{"formula": "a-InGaZnO4", "case": "Zn atom (bonded to 4 O at 1.92 to 2.08 Å), pristine structure from quench run 7", "xc": "r2SCAN with semicore states", "remark": "such values missed their lab check; a learned potential made the glass", "quadrupole coupling C_Q of ⁶⁷Zn [MHz]": 18.5}